Simulation summary

According to PET-OMat-S (machine-learned potential), GaIn6Sb2As5 [R3m] has a Hill shear modulus of 21.59 GPa, a VRH Young's modulus of 55.79 GPa, a stiffness matrix element C11 of 75.83 GPa, a stiffness matrix element C12 of 30.46 GPa, a stiffness matrix element C13 of 25.71 GPa and a stiffness matrix element C33 of 86.83 GPa.